Calculated properties

compound; symmetry; system; method; remark; result
In–O bond cleavage in In(OH)F(H2O)-OIn(OH)2(H2O) (a cluster model of In2O3) by H3PO4 in aqueous solution; -; plus 3 explicit H2O, etchant conc. 1 M, route beginning with attachment of the incoming group to the metal; r2SCAN-D4/SMD//B3LYP-D4; "this method missed its lab check; includes the metal's uptake of water; the metal may hold too few waters; forms with a further bridge, which can be much lower, were left out"; "Gibbs free energy of association of the separated reactants into the reactant complex at 25 °C -113.5 kJ/mol; free energy of the In–O bond-forming transition state TS1 relative to the isolated reactants at 25 °C -98.1 kJ/mol; G(product complex) − G(separated reactants) at 25 °C -105.9 kJ/mol"
gaseous ZnCl(OH); -; name: chloro(hydroxo)zinc; r2SCAN-D4//ωB97X-D3(BJ); "not checked against measurements; this method's vertical and adiabatic electronic energies are in an impossible order, so at least one is poor"; "vertical ionization energy 10.66 eV; IE_ad 10.78 eV"
BN; F-43m; C on B's site next to Mg on B's site, charge +1, spin 1/2, about Cs symmetry, nucleus: B with 4 N at 1.53 to 1.57 Å, 1.53 Å from the atom with the most spin, mean of 2 alike; r2SCAN on HSE06 geometries; -; "¹¹B quadrupolar coupling constant C_Q 0.30 MHz; ∫(ρ↑ − ρ↓) dV over the atom's Voronoi cell -0.003 electrons"
NH2NH on CH2CHCH2/Rh(211) at a precoverage of 2.8 CH2CHCH2/nm²; -; lateral cell area: 1.07 nm²; rev-vdW-DF2; the layer rearranges into a higher form than its reference, and a lower one may exist; "nearest surface Rh distance from adsorbate N 2.08 Å; N-H bond length of the adsorbed species 1.03 Å; intramolecular N–N bond length of the adsorbed species 1.46 Å"
2H-MoTe2 (P63/mmc) with a substitutional Si_Te density of 5.4×10²⁰ cm⁻³ (2.08% of the Te sublattice); -; bulk layered host at its undoped r2SCAN+rVV10 lattice constants, regularly spaced neutral dopants, without spin-orbit effects; r2SCAN on r2SCAN+rVV10 geometries; not checked against measurements; "energy of the K conduction-band valley above the conduction-band minimum (undoped host) 0.139 eV; change in the K-point conduction valley energy measured from the band edge due to doping -0.002 eV; undoped-host depth of the valence-band extremum at K below the valence-band edge 0.071 eV; change in the K-point valence valley depth below the VBM due to doping 0.011 eV"
F⁻-assisted Ge–Si bond oxidation by H2O2 in water for the Ge(SiH3)2(OH)-SiH3 cluster model of SiGe; -; 3 additional explicit water molecules, 1 M preassociated etchant, stepwise oxidation; ωB97M-V/C-PCM//B3LYP-D4; "this method missed its lab check; no saddle was found, so a constrained structure stands in for it"; "G(TS2) − G(separated reactants) for the Ge–Si bond-breaking step at 25 °C 21.7 kJ/mol; relative Gibbs energy of TS3 at 25 °C (Si-O bond formation and H transfer, separated reactants = 0) 22.7 kJ/mol"
GaP; F-43m; Ga-site Mg at the Ga core of the 90° Lomer dislocation, Burgers vector 1/2⟨110⟩, line along ⟨110⟩, glide plane (001), core structure: 5/7 ring, one defect per 15.4 Å of line; HSE06 on r2SCAN geometries; "the same calculation in r2SCAN missed its lab check in Si; includes the potential of a charged line, which depends on the cell; the crystal between the cell's cores is strongly sheared"; E_b to the dislocation (q = -1, E_b > 0 attractive) 0.48 eV
hydroxylated wurtzite ZnO(0001), with 5.6 bridging OH per nm²; -; "N atom (bonded to H and 2 C, and to Zn of the surface; donating an H bond to O) of intact adsorbed HNMe2, coverage 0.92 per nm²"; r2SCAN on r2SCAN+rVV10 geometries; "the slab has an unscreened polarization field; a bond of the surface opens"; "N Bader charge (ground state) -1.24 e; Bader charge on core-ionised N, counting the hole's positive charge -1.23 e; gain in QTAIM electron population of the adsorbate due to the core hole (exaggerates the charge transfer) 0.23"
bare bixbyite In2O3(111); -; Hf atom (bonded to 3 N and 5 C, and to O of the surface) of intact adsorbed HfCp(NMe2)3, coverage 0.56 per nm²; r2SCAN ΔSCF on r2SCAN+rVV10 geometries; "its lab check passed, but had no case like this; its calibration, in a metal, may not carry over; at best metastable, as a reacted form is lower; less sure for a transition metal in a compound"; Hf 4f7/2 BE (vs. E_vac of the adsorbate-free surface, one-point calibration to experiment) 21.55 eV
GaInAs2; -; primary knock-on gallium atom, CuAu-type ordered zincblende, As_4 first-neighbour shell, 144 atoms, T = 0 K, direction [-0.41 -1 -0.02] at 41° to the closest bond, passing 1.3 Å from the As atom 4.7 Å ahead; r2SCAN molecular dynamics; not checked against measurements; excess energy of the relaxed damaged cell over the undamaged cell following a recoil of 24.8 eV 5.21 eV
amorphous In-Zn oxide (In:Zn = 1:1); -; "Zn atom (bonded to 4 O; 3.99 Å from the defect) at interstitial H (charge -1; as a hydroxyl; nearest metals Zn at 2.5 Å, Zn at 2.5 Å, In at 2.6 Å, In at 2.9 Å and In at 3.1 Å)"; LAK on r2SCAN geometries; "such values missed their lab check; a learned potential made the glass; it may ionize in a larger cell; metals trap two of the electrons, and in HSE06 such forms are almost never as stable as charge +1; includes a lasting rearrangement of the glass"; QCC C_Q for Zn-67 26.7 MHz
one N2 molecule on suspended monolayer 1H-MoS2 with a vacancy of one Mo atom and all six S atoms bonded to it; -; transition-state structure for through-plane transport; r2SCAN+rVV10; "the gas bonds to the opening on its way, and may stay there; the molecule can also react with the sheet"; "pore dilation (average lateral displacement of the closest sheet atoms away from the guest species) -0.04 Å; maximum displacement of the membrane atoms 0.14 Å; membrane deformation energy 0.10 eV; total magnetic moment 6 Bohr magnetons"